First-principles data

## C8H9NTe in P-1
r²SCAN+D3(BJ) results
formation energy per atom: -0.03 eV per atom

## Cu2HgSiS4 in I-42m
DFT-HSE06 results
cell volume per atom: 19.5 Å^3/atom

## Pb4Sn2S3Se3 in Cm
GW (G0W0@PBEsol) results
remark: doubtful: the gap is so narrow that the bands may be crossed or inverted
calculated minimum direct band gap: 0.113 eV

## TaCo4Ge6 in I-42m
PET-OMat-S (machine-learned potential) results
modulus of rigidity (Hill average): 65.11 GPa
E_VRH: 169.3 GPa
elastic constant C11: 242.5 GPa
elastic constant C12: 87.07 GPa
elastic constant C13: 85.16 GPa
elastic constant C33: 272.3 GPa